DFT (PBEsol) gives the Cl-decorated hcp Ru (10 -6 -4 1)/(8 -6 -2 -9) 70° asymmetric GB (energetically lowest configuration sampled, 3.97 solute atoms per square nanometre) (remark: not checked against measurements; the solute changed the boundary's structure) a segregation energy from its most stable site in bulk Ru (negative if bound) (mean per solute atom) of -3.47 eV.